DFT results

Compound & Space group & Method & Density [g/cc] & Mean nearest-neighbor separation [Å] & Unit cell dimension a [Å] & Lattice parameter c [Å] & Average P-site bond length (8 nearest neighbors) [Å] \\
\hline
LiNd2AgP4 & P-4m2 & DFT (PBE) & 5.762 & 2.699 & 3.830 & 10.36 & 2.808 \\